Formula  Case  Theory  Remark  Bond distance R(Mo–O) [Å]  Lower end of the Mo–Mo bond-length range [Å]  Maximum Mo–Mo bond length [Å]  Surface–adsorbate Mo–O bond length [Å]
Mo(110) with one threefold-site O atom per two top-layer Mo atoms (2×1 periodicity)  surface Mo atom (bonded to O and 10 Mo, and to O of the adsorbate; 1.2 Å below the adsorbate-free surface's top heavy atom; one of 2 alike) beside reacted MeSO3H (split into CH3O3S (on Mo) and H (on O)), surface coverage 0.89 nm⁻²  r2SCAN+rVV10  other products may be lower  2.10  2.61  3.21  2.31